DFT results

With r2SCAN+rVV10, we obtain for the reaction EtI → C2H4I* + H* (by C-H scission, with the H going to the surface's N; EtI = iodoethane) on bare TiN(100) (1.16 nm² cell) a length of the new H-N bond in the product of 1.03 Å.